trigonal Eu₂H₃Cl (space group P3̄m1), +2.4% biaxial strain parallel to (0001) / HISS / largest spin moment on one atom: 6.835 μB / energy relative to the unstrained cell: 6.093 meV/atom / mean in-plane stress, positive in tension: 2.394 GPa
triclinic Ca₂AlCrF₁₀ (space group P1̄), at a pressure of 6 GPa / AM05 / largest spin moment on one atom: 2.718 μB